First-principles data

## Pb5Se2Te3 (100) surface (space group #71), 6.7 Å thick
HSE results
remark: doubtful: the cells may differ in a second way, such as a distortion that only some of them made, so their differences needn't come from the stated change
mean distance to the nearest neighbour: 2.863 Å
shortest distance between two atoms: 2.616 Å

## cubic KTaO3, Ag substitutional on Ta, x_Ag = 12.5%
WC results
remark: doubtful
net spin moment of the cell: 0.385 μB
largest spin moment on one atom: 0.136 μB

## Ca2MgS3 (space group #71)
r2SCAN+D3(BJ) results
remark: doubtful
mean electron effective mass: 0.43 electron masses

## Ag2MoBr6 (space group #148), isolated sheet, 1-layer-thick film
rVV10 results
formation energy: -0.6 eV per atom